DFT results

Q: What does r2SCAN+rVV10 give for sodium (110) grown on lanthanum rhodate (110)?
A: The shortest interfacial contact distance is 2.16 Å and the interface dipole (ID) is -0.473 eV.

Task: estimate the r2SCAN+rVV10 result for Pm-3m BaNbO3(111) on P63/mmc Al5C3N(0001).
Answer: shortest interfacial contact distance 2.60 Å and interface dipole (ID) 1.52 eV

Q: What does r2SCAN+rVV10 give for titanium carbide (100) grown on gallium phosphide (110)?
A: The shortest interfacial contact distance is 1.83 Å and the interface dipole (ID) is 0.482 eV.

Q: What does r2SCAN+rVV10 give for Cmcm BaPd(010) on F-43m BP(110)?
A: The shortest interfacial contact distance is 2.56 Å and the interface dipole (ID) is -2.96 eV.

Q: What does r2SCAN+rVV10 give for P63/mmc Ti(10-11) on I4/mcm BaTe2(101), fit 2?
A: The shortest interfacial contact distance is 2.64 Å and the interface dipole (ID) is -0.486 eV.

Task: estimate the r2SCAN+rVV10 result for TcP3 (100) grown on 6H silicon carbide (10-10).
Answer: shortest interfacial contact distance 1.67 Å and interface dipole (ID) -0.347 eV

Task: estimate the r2SCAN+rVV10 result for neodymium (0001) grown on RuGa2 (010).
Answer: shortest interfacial contact distance 2.87 Å and interface dipole (ID) -1.52 eV

Q: What does r2SCAN+rVV10 give for rhenium (0001) grown on SrN2O6 (111)?
A: The shortest interfacial contact distance is 2.00 Å and the interface dipole (ID) is -0.228 eV.